{"formula": "ZrNbN2", "sg": "P-6m2, #187", "case": "+1% biaxial strain in the (0001) plane", "xc": "DFT-PBEsol", "remark": "without LO-TO splitting", "highest-frequency Γ mode without LO–TO splitting [1/cm]": 644}
{"formula": "Ga3B3As2Sb4", "sg": "Cm", "xc": "PBE+D3(BJ)", "atomic volume [Å^3/atom]": 21.5}